With r2SCAN, we obtain for ErNiAl in P-62m, #189 an E_f of -0.6 eV/atom. With r2SCAN, we obtain for Hf2Ni3CuIn2 in P3m1, #156 an E_f of -0.4 eV/atom. With r2SCAN, we obtain for Ca3Fe4P4 in I-43m an E_f of -0.8 eV/atom. Calculations on Nb2Ru5SiB2 in P4/mbm, #127 with r2SCAN yield an E_f of -0.7 eV/atom. With r2SCAN, we obtain for Ti3RhGa2 in P4/mmm, #123 an E_f of -0.6 eV/atom. With r2SCAN, we obtain for La2Cu3Ga in Pmm2, #25 an E_f of -0.3 eV/atom. Calculations on Y2SnTe in P4/mmm, #123 with r2SCAN+rVV10 yield an E_f of -1.3 eV/atom. With r2SCAN, we obtain for AgAuAl in P-6m2 an E_f of -0.2 eV/atom. Calculations on FrCu2Cl6 in C2/m, #12 with r2SCAN+rVV10 yield an E_f of -1.1 eV/atom. With r2SCAN, we obtain for CaCo4Ga8 in I4/mmm, #139 an E_f of -0.2 eV/atom. Calculations on As2TeSeI2 in Pm, #6 with r2SCAN+rVV10 yield an E_f of -0.1 eV/atom. Calculations on CaAcMo2O8 in I-4 with r2SCAN+U yield an E_f of -2.7 eV/atom.